First-principles data

When tetragonal NaBeP [P4/nmm, No. 129] is calculated with r2SCAN meta-GGA, the effective mass of electrons is 0.45 m0.
We ran PET-MAD-S 1.6+D3(BJ) (machine-learned potential) on orthorhombic ordered InP0.6As0.4 [Imm2, No. 44] and found that its elastic Debye temperature θD is 259.1 K.
We ran HSE06 hybrid DFT on orthorhombic Sr2AgMg [Amm2, No. 38] and found that its lowest optical phonon frequency at Γ (imaginary shown as negative) is 67.31 cm-1.
We ran GGA-PBEsol on cubic V6RhSi [Pm-3, No. 200] and found that its volume is 12.9 Å³/atom.
We ran r²SCAN+rVV10 on monoclinic SrGe2Br6 [C2/m, No. 12] and found that its volume is 31.7 Å³/atom.
When Li2ScBS4 [I-4] is calculated with HSE06 hybrid DFT, the ρ_calc is 2.167 g/cm^3, the mean distance to the closest neighbouring atom is 2.137 Å, the lattice parameter along the a axis is 5.492 Å, the lattice constant c is 10.05 Å and the average Sc-site bond length (4 nearest neighbors) is 2.444 Å.
When trigonal InSb3N2As2 [P3m1, No. 156] is calculated with HSE12 (remark: doubtful: it relaxed to a cell whose proportions differ from the given one's by over 8%), the effective mass of electrons is 0.54 m0.
We ran GGA-PBEsol on cubic BaThF6 [Fm-3m, No. 225] and found that its formation enthalpy is -3.98 eV per atom.
We ran r²SCAN+SOC on monoclinic Cd2Hg2ZnSe5 [Cm, No. 8] (+0.75% biaxial strain parallel to (001)) and found that its theoretical band-gap energy is 0.29 eV.
When tetragonal BaScF5 [P4/mmm, No. 123] (using the BaYF5 cell parameters) is calculated with G0W0+BSE, the Eb (lowest direct exciton) is 1.508 eV, the lowest bright exciton energy is 7.240 eV and the refractive index at 589 nm including excitonic effects is 1.660.
When Nb3Mo5 [Im-3m] is calculated with DFT-LDA, the bulk modulus is 255 GPa.
When cubic Mn2FeSn [F-43m, No. 216] is calculated with r2SCAN meta-GGA, the DOS near EF (about ±0.2 eV) is 1.106 states/eV per atom, the average vF is 2.557 10⁵ m/s, the spin polarization P close to the Fermi level is -64.29 % and the maximum site-projected spin moment is 3.673 Bohr magnetons.